1. Ru(CH3)Cl3 on Al/Ru-terminated RuAl(110): optB88-vdW//rev-vdW-DF2 (remark: the same calculation in rev-vdW-DF2 missed its lab check) ΔE_f [Ru(s), CH4(g), HCl(g), H2(g) reference] -2.59 eV
2. amorphous Si3N4 with one added V atom, charge 0, mean over cells' lowest sites: PBEsol on r2SCAN geometries (remark: not checked against measurements; a learned potential made the glass; the guest binds to a flaw of the glass in some cells) solution energy referenced to bulk V 1.05 eV, solution energy relative to an isolated V atom -4.93 eV
3. coherently strained Si0.5Ge0.5 on (001) silicon, Ge atom (bonded to 3 Si at 2.40 to 2.55 Å; 2.1 Å from the defect's centre; 7.7 Å into the Si0.5Ge0.5 from the other interface) at a Si vacancy (charge 0; 7.7 Å into the Si0.5Ge0.5 from the interface) in a stack: HSE06 ΔSCF (remark: atoms' shifts narrowly missed their lab check; one small model of the interface) Ge 2p binding energy minus its average over interior sites of the Si0.5Ge0.5 without the defect -0.09 eV
4. α-cristobalite SiO2(101) with 4.9 single silanols per nm², band of the Mo-O stretch of O bonded to Mo (one mode per cell) at the reacting site before the step O-MoOCl3* + H → O-MoOCl2* + HCl (earlier: MoOCl4 binds at O-H and loses Cl as HCl), 1.6 nm² cell: r2SCAN+rVV10 (remark: such values missed their lab check in r2SCAN+rVV10) ω_harm 1057 cm⁻¹, harmonic wavenumber with deuterium substituted for hydrogen 1057 cm⁻¹
5. monoclinic HfO2 (P21/c, #14), sulfur–yttrium defect pair (SO–YHf), charge 0, spin 1/2, on the O site with 3 Hf at a mean 2.08 Å, about C1 symmetry, nucleus: Hf with 7 O at 2.06 to 2.27 Å and 1 S at 2.76 Å, 2.76 Å from the atom with the most spin: r2SCAN on HSE06 geometries (remark: this charge is never the stable one; the isotropic part lacks core polarization) isotropic hyperfine coupling constant of ¹⁷⁷Hf -10.3 MHz, axial part (A∥ − A_iso)/2 of the ¹⁷⁷Hf hyperfine tensor 0.29 MHz
6. low-density amorphous InGaZnO4 (5.53 g/cm³), O atom (neighbours Ga at 1.80 Å (which has 4 O), Zn at 1.88 Å (4 O), Zn at 1.95 Å (5 O)), defect-free, quenched sample 5, 1 eV broadening, energy scale calibrated to ZnO's measured peak: LAK with a full core hole on r2SCAN geometries (remark: such values missed their lab check; a learned potential made the glass) O K-edge absorption onset at a cross section of 0.25 Mb 532.04 eV, centre of gravity of the oxygen K-edge X-ray absorption spectrum over 528–548 eV 538.48 eV, location of the 1st of 3 maxima in the O K-edge absorption cross-section 534.4 eV, O K-edge NEXAFS peak energy (2nd peak out of 3) 538.5 eV, energy of the 3rd of 3 peaks in the O K-edge XAS spectrum 541.8 eV
7. diamond-cubic Ge (Fd-3m), Cr on Ge's site, at the measured lattice, charge -1, spin 3/2, about C3v symmetry, nucleus: Ge with 4 Ge at 2.42 to 2.45 Å, 4.12 Å from the atom with the most spin, mean of 3 alike: PBEsol on HSE06 geometries (remark: may be spin-contaminated; sensitive to the k-mesh) site spin magnetisation (Voronoi-cell integration) 0.014 electrons
8. amorphous In-Zn-O with In:Zn = 2:1, In atom (neighbours O at 2.09, 2.11, 2.16, 2.20 and 2.25 Å; nearest metal In at 3.20 Å; 3.62 Å from the defect) at an O vacancy with one H 3.6 Å away (charge 0; as H on metal; the missing O was bonded to 3 In; the metals nearest to the vacant site are In at 2.0 Å, In at 2.0 Å, In at 2.7 Å, In at 3.4 Å and In at 3.5 Å): r2SCAN (remark: not checked against measurements; a learned potential made the glass; it may ionize in a larger cell; this method's Ga and In couplings were 30 to 70% too small in two measured radicals; the isotropic part lacks core polarization; this form is never the stable one in HSE06) ¹¹⁵In isotropic hyperfine coupling constant 57.8 MHz, principal ¹¹⁵In hyperfine coupling constant of least magnitude 56.0 MHz, ¹¹⁵In A-tensor principal value (middle by absolute value) 56.4 MHz, principal value of A(¹¹⁵In) with the largest magnitude 61.0 MHz
9. bare Co(0001), ordered monolayer of the alkyne C8H6 (R-C≡CH → RCC* + ½ H2, R = phenyl), 3.81 molecules per nm², 2 per cell: BEEF-vdW on rev-vdW-DF2 geometries (remark: this kind of calculation missed its lab check; such changes were mostly too negative) coating-induced work function change -0.96 eV
10. FeSi2 (P4/mmm, #123), disorder due to antisite defects, long-range order parameter 0.74, where 1 is ordered and 0 random, begun with parallel moments, atoms at rest, averaged over directions: LDA + Kubo-Greenwood on PBEsol geometries (remark: not checked against measurements; the true value may be far higher, owing to localization; the host has few or slow carriers, so it may be off severalfold; not fully relaxed) single-spin-channel residual resistivity ρ_0 (spin parallel to the initial magnetisation) 630 uOhm cm, spin-down residual resistivity (spin antiparallel to the initial moments) 690 uOhm cm
11. gas-phase ligand exchange via proton transfer VCl4 + CH3CH(CH3)OH → V(CH3CH(CH3)O)Cl3 + HCl: ωB97X-D3(BJ) reacting V-Cl bond length in reactant 1 2.12 Å, Mayer bond order (MBO) of the reactive V–Cl bond in the first reactant 1.20, V Hirshfeld charge (first reactant) 0.34 e, H–O bond length (reacting bond, second reactant) 0.96 Å, Mayer bond order (MBO) of the reactive H–O bond in the second reactant 0.98
12. ZrC (Fm-3m, #225), indium-for-carbon substitution (InC), rich limits set by the pure elements or spontaneous vacancies, ignoring other compounds: RPBE on r2SCAN geometries (remark: not checked against measurements) solution energy of In under Zr-rich conditions, relative to bulk In 4.75 eV, solution energy of In under C-rich conditions, relative to bulk In 5.62 eV
13. N on O's site near the interface of amorphous SiO2 on amorphous InGaZnO4, 0.8 Å into the amorphous InGaZnO4 from interface 1, at a site bonded to 1 Ga + 1 In + 1 Si: r2SCAN (remark: one site in one model; a metastable level in HSE06; the glass itself may hold the carrier; includes a wider rearrangement of the stack; not converged with the cell's size; an unsure charge correction; the same calculation in HSE06 missed its lab check) thermodynamic transition level ε(+5/0) relative to the valence band maximum of amorphous InGaZnO4 1.30 eV, thermodynamic transition level ε(+4/+3) relative to the valence band maximum of amorphous InGaZnO4 1.17 eV
14. Ca-substituted polar orthorhombic HfO2 with Ca on 3.12% of cation sites, having compensating vacancies on 1.56% and uncompensated vacancies on 1.56% of its O sites, stress-free, one quasi-random Hf31CaO62 cell: LDA (remark: not checked against measurements) arithmetic mean of the Voigt and Reuss bulk moduli 228 GPa, polycrystalline shear modulus in the Hill approximation 110 GPa
15. (0001) face of 4H-SiC with one hydrogen atom bonded to every surface silicon atom, etch step (*C)3Si• + C2F6(g) → (*C)3SiF + CF3(CF2)(g) (the dangling bond taking F from C2F6), 0.98 nm² cell: r2SCAN+rVV10 (remark: on the hexagonally stacked one of this polytype's two terraces) bond length d_Si–F in the product for the bond formed in the reaction 1.61 Å
16. reaction Ru(hfac)2(CO)2* → Ru(CF3C(O)CC(CF3)O)(hfac)(CO)2* + H* on Ru(0001) precovered with 13.2 Al per nm², 1.59 nm² cell, hfac: hexafluoroacetylacetonate: rev-vdW-DF2 (remark: the barrier may be too high, as the path starts above the reactants' lowest state; the surface itself rearranges; the layer rearranges into a higher form than its reference, and a lower one may exist; the search may have missed a lower arrangement of the layer) TS C···H distance (bond cleavage) 1.77 Å, TS imaginary mode frequency with a frozen slab (absolute value) 390 cm⁻¹, net Bader charge of the adsorbate at the transition state -4.93 e, zero-point vibrational energy correction to the forward reaction barrier -0.24 eV